First-principles data

The reaction Si-O-H* + LaCp3 → Si-O-La(C5H5)2* + CpH (next cycle's ligand exchange; following O-H* + SiCl4 → O-SiCl3* + HCl and then O-SiCl3* + H2O → O-SiCl2(OH)* + HCl and then O-SiCl2(OH)* + H2O → O-SiCl(OH)2* + HCl and then O-SiCl(OH)2* + H2O → O-Si(OH)3* + HCl; the grafted Si is bonded to one O of the surface) on (101) face of α-cristobalite (SiO2) bearing 4.9 single silanols (≡Si–OH) per square nanometre (1.63 nm² surface cell) was studied in transition-state theory on rev-vdW-DF2//r2SCAN+rVV10 (remark: r2SCAN+rVV10 missed its lab check on barriers; the products lie above the transition state), where its base-10 log of the elementary-step rate constant, in s⁻¹, from the adsorbed initial state at 100 °C equals 7.4, its base-10 log of the elementary-step rate constant, in s⁻¹, from the adsorbed initial state at 200 °C equals 8.6, its base-10 log of the elementary-step rate constant, in s⁻¹, from the adsorbed initial state at 300 °C equals 9.4 and its base-10 log of the elementary-step rate constant, in s⁻¹, from the adsorbed initial state at 400 °C equals 10.0.